Computed values

| formula | symmetry | case | measured | method | calculated band-gap energy [eV] |
|---|---|---|---|---|---|
| AuInSb (110) | #216 | film thickness 7.1 Å | - | DFT-LDA | 0.0 |
| MgCd3SeTe3 | #156 | - | - | HISS | 1.7 |
| TlMnCl3 (001) | #62 | film thickness 21.7 Å | - | HSE12s | 3.7 |
| D019 WIr3 (10-11) | - | film thickness 9.7 Å | - | DFT-LDA | 0.0 |
| α-quartz GeO2 | P3121 | (10-11) surface, 13.8 Å film | bulk GeO2 (hexagonal, quartz type, P3121): band gap 6.6 eV | r²SCAN+D3(BJ) | 1.1 |
| BaBi2O4 | C2/m | - | - | DD-PBE0 | 3.8 |
| ordered Zr0.5Ti0.5C (11-20) | #166 | film thickness 9.5 Å | - | HSE12 | 0.0 |
| KAuCl2 (100) | #12 | film thickness 16.3 Å | - | HSE06 hybrid DFT | 5.0 |
| Sb6S3Se2Te4 | Cm | - | - | HSEsol | 0.5 |
| SrIr2Si2 (100) | #139 | film thickness 8.2 Å | - | DFT-LDA | 0.0 |
| CsHg2GaTe4 (001) | #23 | film thickness 14.1 Å | - | r2SCAN meta-GGA | 1.7 |
| Mg2InN | R-3m | - | - | optB88-vdW | 0.0 |
| Cd4ZnS5 | R3m | - | - | HSE06 hybrid DFT | 2.2 |
| Ba6SiGeO2 | I-42m | - | - | HSE06 hybrid DFT | 0.3 |
| TiPdNiSn | F-43m | - | - | DFT (PBEsol) | 0.0 |
| In3Se4 | #227 | - | In3Se4 (phase not stated): optical gap 0.55 eV (approximate, self-doped n-type) | HSE06 hybrid DFT | 0.0 |